DFT results

| compound | theory | remark | d(ad–Au), shortest, most stable site [angstrom] | perpendicular height over the clean surface's highest atom, in the most favorable site [angstrom] | Bader charge at the lowest-energy site [e] | magnitude of the Hirshfeld atomic spin population N↑ − N↓ of the adatom at the minimum-energy site [Bohr magnetons] |
|---|---|---|---|---|---|---|
| lone tungsten adatom on a pseudomorphic Au monolayer film on Ru(0001) | r2SCAN+rVV10 | the adatom is metastable, as it's lower once it enters or rearranges the surface; functionals disagree on its spin; the added element's arrangement is assumed | 2.70 | 2.21 | 0.68 | 3.59 |